compound	symmetry	theory	lowest ω_opt(Γ) (< 0 if imaginary) [cm-1]
Ba2Pt2Al	No. 166	SevenNet-0 (machine-learned potential)	43.65
Nb8Pt	No. 139	PBEsol	103.0